With r2SCAN ΔSCF on r2SCAN+rVV10 geometries, we obtain for a C atom (in a molecule with no bond to the surface; bonded to 3 H and N; one of 6 alike) of intact adsorbed ZrCp(NMe2)3 on α-cristobalite SiO2(101) with 2.4 OSiMe3 and 2.4 OH per nm² (coverage 0.61 per nm²) (remark: not checked against measurements; one of several forms of this termination) a core-level C 1s binding-energy shift (relative to C bonded to 3 H and N in gaseous ZrCp(NMe2)3) of -0.84 eV, an initial-state part of the C 1s shift (relative to C bonded to 3 H and N in gaseous ZrCp(NMe2)3) of -0.28 eV and a final-state (screening) part of the C 1s shift (relative to C bonded to 3 H and N in gaseous ZrCp(NMe2)3) of -0.56 eV.